## N_ad on free-standing ML 2H-MoTe<sub>2</sub>
HSE06 results
remark: the same atoms are lower as another defect; not checked against measurements
E^f[D^0] with N<sub>2</sub>(g) as the reservoir: 4.27 eV

## substitutional V on the S site in freestanding monolayer 2H-WS<sub>2</sub>
HSE06 results
remark: a hybrid suits the metal reservoir poorly; not checked against measurements
formation energy of the uncharged defect relative to body-centred cubic vanadium and alpha-sulfur: 3.46 eV

## single-atom S adsorbate on the Se face of unsupported Janus 2H WSSe monolayer
HSE06 results
remark: the same atoms are lower as another defect; not checked against measurements
E<sub>f</sub> (q = 0) vs. α-S: 1.52 eV

## Zr_Se in free-standing monolayer 1T-ZrSe<sub>2</sub>
rev-vdW-DF2 results
remark: depends on the cell's size; the same atoms are lower as another defect; not checked against measurements
formation energy when neutral (from hcp Zr and solid Se): 3.25 eV
ΔE<sub>f</sub>, neutral charge state, Zr-rich conditions: 1.30 eV
ΔE<sub>f</sub>, neutral charge state, Se-rich conditions: 7.14 eV

## isolated Bi adatom on an unsupported 1T-SnSe<sub>2</sub> monolayer
HSE06 results
remark: depends on the cell's size; not checked against measurements
E<sub>form</sub> of the neutral state, Bi-rich limit (μ_Bi = bulk Bi): 0.85 eV

## Ti adatom on free-standing monolayer SnS (puckered)
r²SCAN+rVV10 results
remark: the same atoms are lower as another defect; depends on the cell's size; not checked against measurements
formation energy of the neutral defect relative to hcp Ti: 2.08 eV

## substitutional I on the Se site in freestanding 2H-WSe<sub>2</sub> monolayer
r²SCAN+rVV10 results
remark: not checked against measurements
neutral-defect formation energy with μ_I and μ_Se from solid I and solid Se: 2.49 eV

## in-plane S divacancy in free-standing puckered monolayer GeS
HSE06 results
remark: the same atoms are lower as another defect; not checked against measurements
E<sub>f</sub> (q = 0) vs. α-S: 3.79 eV
ΔE<sub>f</sub>, neutral charge state, Ge-rich conditions: 2.90 eV
ΔE<sub>f</sub>, neutral charge state, S-rich conditions: 3.79 eV

## Ge on Mo's site in free-standing monolayer 2H-MoS2
r²SCAN+rVV10 results
remark: a lower bound, as the guest's own compounds aren't counted; not checked against measurements
formation energy of the neutral defect under Mo-rich conditions, with μ_Ge referenced to diamond-structure Ge: 5.39 eV
formation energy of the neutral defect under S-rich conditions, with μ_Ge referenced to diamond-structure Ge: 2.62 eV

## free-standing GaTe monolayer with Sn at the Ga site
rev-vdW-DF2 results
remark: a lower bound, as the guest's own compounds aren't counted; not checked against measurements
uncharged-defect formation energy (Ga-rich, μ_Sn from bulk α-Sn): 1.11 eV
uncharged-defect formation energy (Te-rich, μ_Sn from bulk α-Sn): 0.54 eV

## substrate-free 1L-MoSi<sub>2</sub>N<sub>4</sub> with one adsorbed Cl atom
HSE06 results
remark: not checked against measurements
E^f[D^0] with Cl<sub>2</sub>(g) as the reservoir: 0.19 eV

## F_ad on free-standing ML 2H-MoSe<sub>2</sub>
rev-vdW-DF2 results
remark: not checked against measurements
E^f[D^0] with F<sub>2</sub>(g) as the reservoir: -0.77 eV

## W on Si's site in free-standing monolayer WSi2N4
HSE06 results
remark: not checked against measurements
formation energy when neutral (from bcc W and diamond-structure Si): 5.29 eV

## isolated O adatom on an unsupported 1T-HfS<sub>2</sub> monolayer
HSE06 results
remark: the same atoms are lower as another defect; not checked against measurements
E^f[D^0] with O<sub>2</sub>(g) as the reservoir: -0.44 eV

## OH on S's site in free-standing monolayer 1T-ZrS2
r²SCAN+rVV10 results
remark: depends on the cell's size; a lower bound, as the guest's own compounds aren't counted; not checked against measurements
neutral formation energy, Zr-rich, with O from O<sub>2</sub> gas and H from H<sub>2</sub> gas: -4.46 eV
neutral formation energy, S-rich, with O from O<sub>2</sub> gas and H from H<sub>2</sub> gas: -1.86 eV

## Pb_Sn in free-standing monolayer 1T-SnS<sub>2</sub>
rev-vdW-DF2 results
remark: a lower bound, as the guest's own compounds aren't counted; not checked against measurements
defect formation energy in the neutral charge state, Sn-rich limit, bulk fcc Pb as the Pb reservoir: 1.34 eV
defect formation energy in the neutral charge state, S-rich limit, bulk fcc Pb as the Pb reservoir: 0.23 eV